Calculated properties

## loss of one H atom from adsorbed CH₃CH₂I to the Mo(110) surface, leaving CH₂CH₂I* and H*, at a (CH₃)₃CN precoverage of 2.9 per nm², surface cell area 1.75 nm²
harmonic transition-state theory on RPBE//rev-vdW-DF2 results
remark: the barrier may be too high, as the path starts above the reactants' lowest state; the path may rise further; only an estimate, as no saddle converged; further bonds break past the saddle; the reactant is unbound in this method, so this means little
log₁₀ of the forward rate constant kf (s⁻¹) at 200 °C: -0.8
log₁₀ of the forward rate constant kf (s⁻¹) at 300 °C: 1.4
log₁₀ of the forward rate constant kf (s⁻¹) at 400 °C: 3.0

## CH₃CH(CH₃)NCCH₂ on a NiSi(010) surface terminated by both Ni and Si atoms (indexed with b < a < c)
rev-vdW-DF2 results
smallest bond length between C of the adsorbate and Ni of the surface: 2.15 Å
smallest bond length between C of the adsorbate and Si of the surface: 1.90 Å
smallest bond length between N of the adsorbate and Si of the surface: 1.77 Å
longest C-C bond length in the adsorbate: 1.53 Å
max. C-N bond length (adsorbate): 1.49 Å

## amorphous Zn2SiO4, reaction Zn-O + HF → Zn-F + H-O of one molecule with one Zn-O bond, at one 2.05 Å bond picked as typical, with the attacked Zn bonded to 4 O, and the leaving O to 1 Si and 2 Zn at angles of 104° and 116° to the bond
r²SCAN+rVV10 results
remark: barely checked against measurements; a learned potential made the glass; other bonds change too; probably about 0.2 eV too low, to judge by coupled cluster on molecules; the search is unsure in glasses with a metal
energy of the transition state with respect to the separated reactants (free molecule and glass): 0.76 eV
Ea (from the molecule's lowest state next to the bond): 1.12 eV

## antiferrodistortive STO, titanium-site osmium, charge -1, spin 1/2, about C4h symmetry, nucleus: Ti with 6 O at 1.90 to 1.99 Å, 3.89 Å from the atom with the most spin, mean of 4 alike
r²SCAN on HSE06 geometries results
remark: not checked against measurements; some of the distortion may be the host's own
⁴⁷Ti quadrupolar coupling constant: 4.39 MHz

## WBr* dissociation to W* + Br* on Si-terminated tetragonal WSi₂(112) at a preadsorbed Si density of 14.5 nm⁻², surface cell area 1.24 nm²
harmonic transition-state theory on rev-vdW-DF2 results
remark: this method missed its lab check on clean surfaces' barriers; the surface itself rearranges; the layer rearranges into a lower form than its reference; the barrier may be too high, as the path starts above the reactants' lowest state; the search may have missed a lower arrangement of the layer
log₁₀ of the forward rate constant kf (s⁻¹) at 200 °C: 4.4
log₁₀ of the forward rate constant kf (s⁻¹) at 300 °C: 5.8
log₁₀ of the forward rate constant kf (s⁻¹) at 400 °C: 6.7

## a-In–Ga–Zn–O with cation ratio In:Ga:Zn = 2:1:2, Zn atom (bonded to 4 O at 1.96 to 2.06 Å), non-defective cell, melt-quench realization 5
LAK on r²SCAN geometries results
remark: such values missed their lab check; a learned potential made the glass
QCC C_Q for Zn-67: 39.0 MHz

## initially bare monoclinic WO3(001), after adsorbing 5.5 HCl per nm², reaction HCl(g) → HCl(surface, split or whole), 1.08 nm² cell
rev-vdW-DF2//r²SCAN+rVV10 results
remark: not checked against measurements
average ΔE of reaction over the coverage range from zero to the present coverage: -0.72 eV
interval-averaged reaction energy (coverage from 3.7/nm² to the current coverage): -0.66 eV

## Zn₀.₆₇Mg₀.₃₃O with 16.7% cation-site Ca doping in the layered-hexagonal (h-BN-type) phase, layers held planar, σ = 0, single SQS configuration, Zn₂₄Mg₁₆Ca₈O₄₈
r²SCAN+rVV10 results
remark: not checked against measurements
energy relative to the wurtzite-type (B4) structure: 13.2 meV per formula unit

## single iridium adatom at a close-packed step of V(110)
r²SCAN+rVV10 results
remark: this method missed its lab check on barriers; the program warned about an electronic state
Ed for hopping along the lower side of the step edge: 0.534 eV

## InGaZnO4 [P2/m], Sn on In's site next to Zn on Ga's site, with its cations ordered, on the In site with 6 O neighbours at a mean 2.19 Å, net spin 1 μB at charge +1 and 0 μB at charge 0
HSE06 + one-dimensional multiphonon theory results
remark: from an extrapolated curve; such values missed their lab check badly, and real capture can be far faster
hole capture cross-section σp at 300 K via direct multiphonon emission, defect charge q = 0 before capture: 8.2e-17 cm²
hole capture cross-section σp at 150 K via direct multiphonon emission, defect charge q = 0 before capture: 6.8e-17 cm²
hole capture cross-section σp at 450 K via direct multiphonon emission, defect charge q = 0 before capture: 9.3e-17 cm²
nonradiative hole capture coefficient at 300 K, direct multiphonon emission, for a centre initially in charge state 0: 6.7e-10 cm³/s
Ea of the hole-capture cross-section σp(T) around 300 K (initial charge state q = 0): 0.01 eV

## clean Co(0001), C atom (in CH3N; bonded to 3 H and N) of the adsorbed product of the step NMe2* → NMe* + CH3* (earlier: NMe2 is adsorbed alone), coverage = 1.19/nm2
r²SCAN on r²SCAN+rVV10 geometries results
remark: the product may have lower forms
Bader charge on C in the ground state: 0.42 e
Bader charge of C with the core hole (hole charge included): -0.74 e
Bader electrons gained by the adsorbate upon core-hole creation (overestimates the charge transfer): 0.61

## reaction Ir(EtCp)(chd)* → Ir(chd)* + (EtCp)* on Ir(111) precovered with 5.6 NH per nm², 1.61 nm² cell, chd: 1,3-cyclohexadiene
rev-vdW-DF2 results
remark: this method missed its lab check on clean surfaces' barriers; the layer rearranges into a lower form than its reference; counts from the reactant's rearranged layer; the top may be too high, as its layer is in a higher form than the reactant's; the search may have missed a lower arrangement of the layer; the path may rise further; only an estimate, as no saddle converged
ETS − EIS, with the adsorbed reactant as initial state: 1.51 eV

## bare GaN(101̄0) surface, O atom (bonded to C, and to Ga of the surface) of intact adsorbed W(CO)6, coverage = 1.01/nm2
PBEsol ΔSCF on r²SCAN+rVV10 geometries results
remark: its lab check passed, but had no case like this; at best metastable, as a reacted form is lower
BE(O 1s) relative to E_vac of the surface prior to adsorption (single-line experimental calibration): 536.96 eV

## gas-phase proton-transfer reaction HfFI₃ + HF → HfF₂I₂ + HI
ωB97M-V//ωB97X-D3(BJ) results
remark: this method missed its lab check on transition metals' reaction enthalpies
298 K reaction enthalpy: -44.0 kJ mol⁻¹
Gibbs free energy of reaction at 100 °C and 1 bar: -49.7 kJ mol⁻¹
Gibbs free energy of reaction at 200 °C and 1 bar: -51.6 kJ mol⁻¹
Gibbs free energy of reaction at 300 °C and 1 bar: -53.6 kJ mol⁻¹
Gibbs free energy of reaction at 400 °C and 1 bar: -55.7 kJ mol⁻¹

## amorphous SiO2 with 4.1 F per nm², etch step (*O)SiF3 + CF3(g) → *O• + SiF3(CF3)(g) (CF3• breaking the last Si-O back bond, from the Si side; once the site has reacted with 1 HF), at a site where one Si atom starts bonded to F at 1.56, F at 1.56, F at 1.57, O at 1.60 Å, 1.45 nm² cell
transition-state theory on HSE06-D3(BJ)//r²SCAN+rVV10 with a ωB97M-V cluster correction results
remark: r2SCAN+rVV10 missed its lab check on barriers; one patch of a glass that a learned potential made; one site of one small amorphous model; semilocal DFT tends to lower or remove radicals' barriers; the products lie above the transition state; the surface is metastable, as it has a lower form
log10 of the reaction rate per free site (s⁻¹) from the gas at 1 Torr and 25 °C: -42.9
log10 of the reaction rate per free site (s⁻¹) from the gas at 1 Torr and 250 °C: -23.9
log10 of the reaction rate per free site (s⁻¹) from the gas at 1 Torr and 600 °C: -13.5
log10 of the unimolecular rate constant in s⁻¹ at 25 °C, adsorbed state to transition state: -36.1
log10 of the unimolecular rate constant in s⁻¹ at 250 °C, adsorbed state to transition state: -15.7
log10 of the unimolecular rate constant in s⁻¹ at 600 °C, adsorbed state to transition state: -4.8

## a-In–Ga–Zn–O with cation ratio In:Ga:Zn = 4:1:1, O atom (bonded to 2 In and 1 Ga; to 3 In and 1 Ga without the defect; 2.62 Å from the defect) at two interstitial H from a split H2 (charge 0; as one H on metal and a hydroxyl; the metals nearest to either H are In at 1.8 Å, In at 2.6 Å, In at 2.6 Å, In at 2.6 Å and In at 2.7 Å)
DFT (r2SCAN) results
remark: such values missed their lab check; a learned potential made the glass
nuclear quadrupole coupling constant C_Q of ¹⁷O: 3.77 MHz
ηQ: 0.29

## ruthenium monosilicide [No. 221], [100] tensile test at a constant confining pressure of 4 GPa, other stresses relaxed, stress and strain measured from the hydrostatically compressed state
DFT (r2SCAN) results
remark: past the first instability in r2SCAN
enthalpy change ΔH at a tensile strain of 8.8%: 114.4 meV atom⁻¹
enthalpy change ΔH at a tensile strain of 10%: 142.0 meV atom⁻¹
enthalpy change ΔH at a tensile strain of 10.9%: 161.9 meV atom⁻¹
enthalpy change ΔH at a tensile strain of 12.5%: 197.2 meV atom⁻¹
enthalpy change ΔH at a tensile strain of 15%: 249.2 meV atom⁻¹

## RuO₄ adsorbed on germanium (100)-(2×1) terminated with one H per dimer atom, coverage 0.78 per nm², reacted: split into GeRuO3H (with GeH from the surface, on Ge) and O (on Ge), 1 Ru-O bond opened
rev-vdW-DF2//r²SCAN+rVV10 results
remark: not checked against measurements; other products may be lower
reactive adsorption energy from the gas (negative if exothermic): -3.35 eV

## amorphous In-Ga-Zn oxide (In:Ga:Zn = 10:1:1), In atom (bonded to 6 O; to 5 O without the defect; 2.31 Å from the defect) at interstitial H (charge -1; as a hydroxyl; nearest metals In at 2.3 Å, Zn at 2.4 Å, In at 2.5 Å, In at 2.7 Å and In at 2.9 Å)
LAK on r²SCAN geometries results
remark: such values missed their lab check, which had only other elements; a learned potential made the glass; it may ionize in a larger cell; metals trap two of the electrons, and in HSE06 such forms are almost never as stable as charge +1; includes a lasting rearrangement of the glass
¹¹⁵In quadrupolar coupling constant C_Q: 369 MHz

## unpassivated Si₀.₅Ge₀.₅(100), p(2×2) buckled-dimer reconstruction, etch step (*Ge)(*Si)(*SiI)GeI → (*Ge)(*Si)GeI2 + *Si (I moving from its neighbour; once the site has reacted with 1 I2), 1.22 nm² surface cell
HSE06-D3(BJ)//r²SCAN+rVV10 results
remark: its k-points omit Γ, so the gap may be too wide; one random arrangement of the alloy; other bonds change too; the saddle covers only a later part of the step
theoretical HOMO–LUMO gap of the thin slab at the transition state, including surface states: 0.99 eV

## ZnS [F-43m], Al on Zn's site at the intrinsic stacking fault on (111), charge +1
DFT (r2SCAN) results
Bader charge of Al at the site nearest the fault plane: 2.36 e
nearest-neighbour distance of Al at the site closest to the fault plane: 2.279 Å
Bader charge on Al in the bulk-like region far from the fault: 2.36 e
dNN(Al) far from the fault: 2.277 Å

## near-interfacial V_N in an amorphous Al₂O₃/Si₃N₄ bilayer, both layers amorphous, a-Si₃N₄, 5.2 Å from interface 2, 3-Si-bonded site, EF at a-Si₃N₄ VBM, chemical potential from the N₂ molecule
hybrid DFT (HSE06) results
remark: one site in one model; the defect moves or rebonds away from this site; its rebonding leaves an atom further out short of a bond; not converged with the cell's size; not checked against measurements
defect formation energy in charge state +3: -3.01 eV

## Ga₃AlP₄ [No. 215], interstitial molybdenum atom, chemically ordered alloy, elemental reservoirs (Δμi = 0 for all species)
r²SCAN with HSE06 band edges results
remark: a lower state may be missing; not checked against measurements
formation energy with the Fermi level at midgap: 3.42 eV
most stable charge state with the Fermi level at midgap: 0.00 e

## Mg substituting for Ni at the Σ3 (111)[11̄0] symmetric tilt grain boundary in NiAl with the CsCl structure, A = 0.57 nm² per solute
DFT (PBEsol) results
remark: not checked against measurements; the fracture surfaces are metastable
Rice-Wang ΔW_sep per solute, most favorable free-surface site on either side of the fracture (< 0 embrittling): -1.95 eV

## Ag at the Σ3 (111)[1-10] symmetric tilt grain boundary (coherent twin) in fcc Rh, substituting for Rh, 5.33 solute atoms per nm²
r²SCAN + Landauer transport results
remark: this method missed its lab check on pure metals' clean boundaries; may not be converged
segregation-induced change in GB specific resistance: 0.238 fΩ m²
Sharvin-corrected specific resistance: 0.312 fΩ m²
R̄: 40.8 %
Landauer–Büttiker conductance per unit area: 1.310 ×10¹⁵ S/m²

## amorphous In-Ga-Zn oxide (In:Ga:Zn = 3:1:1), O atom (bonded to 3 In; 2.92 Å from the defect) at interstitial H (charge -1; as a hydroxyl; nearest metals In at 2.7 Å, In at 2.7 Å, In at 2.7 Å, In at 2.8 Å and Ga at 3.1 Å)
DFT (r2SCAN) results
remark: such values missed their lab check; a learned potential made the glass; metals trap two of the electrons, and in HSE06 such forms are almost never as stable as charge +1; includes a lasting rearrangement of the glass
nuclear quadrupole coupling constant C_Q of ¹⁷O: 4.66 MHz
ηQ: 0.24

## amorphous In-Ga-Zn oxide (In:Ga:Zn = 2:3:1), O atom (bonded to 1 In and 2 Ga; 2.95 Å from the defect) at an O vacancy with one H 3.9 Å away (charge -1; as H on metal; the missing O was bonded to 1 In, 2 Ga and 1 Zn; the metals nearest to the vacant site are Zn at 1.5 Å, Ga at 1.8 Å, Ga at 2.1 Å, Zn at 2.6 Å and In at 3.6 Å)
DFT (r2SCAN) results
remark: such values missed their lab check; a learned potential made the glass; metals trap two of the electrons, and in HSE06 such forms are almost never as stable as charge +1
nuclear quadrupole coupling constant C_Q of ¹⁷O: 3.10 MHz
ηQ: 0.61

## model 2 of the a-HfO₂/a-SiO₂ interface with a nearby oxygen vacancy, 1.8 Å into the amorphous HfO2 from interface 1, total charge 0, reaction: among the atoms of the O vacancy + H2, a step that breaks Hf-O, Hf-O, Hf-H, Hf-H, Hf-O and Hf-O and forms Hf-H, Hf-H, Hf-O and Hf-H
hybrid DFT (HSE06) results
remark: one path at one site in one model; not checked against measurements
ΔEIS vs. neutral site + H₂(g): -0.89 eV
energy of the final state with respect to the neutral site plus free H₂: -1.69 eV

## antipolar orthorhombic (Pbca) HfO2 with S on 6.25% of the anion sites, fully relaxed Hf₃₂O₆₀S₄ supercell
DFT-LDA results
remark: not checked against measurements
energy relative to the polar orthorhombic Pca2_1 phase: -32.4 meV per formula unit

## unpassivated a-Al₂O₃, one impact of a neutral 25 eV Ar atom, normal incidence (polar angle 0°), impact parameter 0.1 Å to the highest atom (O), 0.10 Å to top O and 1.49 Å to Al 0.5 Å below the top, slab temperature 0 K, at the force maximum on the projectile
r²SCAN+rVV10 on r²SCAN geometries results
remark: not checked against measurements; one trajectory, not a mean; a learned potential made the glass
potential energy change ΔE_pot from the resting slab and far-off projectile: 9.02 eV

## zincblende gallium(III) phosphide, phosphorus-site oxygen paired with phosphorus-site sulfur, charge +1, spin 1/2, about Cs symmetry, nucleus: O with 3 Ga at 2.00 to 2.01 Å, part of the defect, 2.84 Å from the atom with the most spin
hybrid DFT (HSE06) results
remark: this charge is never the stable one
¹⁷O A_iso: -135 MHz
anisotropic part b of the ¹⁷O hyperfine interaction (A∥ = a_iso + 2b): -9.30 MHz
¹⁷O quadrupolar coupling constant CQ: 6.50 MHz
quadrupolar asymmetry parameter ηQ: 0.01
N↑ − N↓ in the atom's Voronoi cell: 0.099 electrons
s-orbital spin population in the atom's PAW sphere: 0.015 electrons

## pristine monoclinic HfO₂(001), N atom (bonded to H and 2 Si; donating an H bond to O) of intact adsorbed SiMe3(NHSiMe3), coverage = 0.95/nm2
PBEsol ΔSCF on r²SCAN+rVV10 geometries results
remark: not checked against measurements; the surface is metastable, as it has a lower form; at best metastable, as a reacted form is lower; a bond of the surface opens
N 1s BE shift relative to N bonded to H and 2 Si in gaseous SiMe3(NHSiMe3): -0.28 eV